First-principles data

When wurtzite Ga0.75Sc0.25N with La on 4.17% of the cation sites (stress-free, one quasi-random Ga34Sc12La2N48 cell) is calculated with HSE06 (remark: not checked against measurements), the longitudinal sound speed along c at open circuit is 7.12 km/s.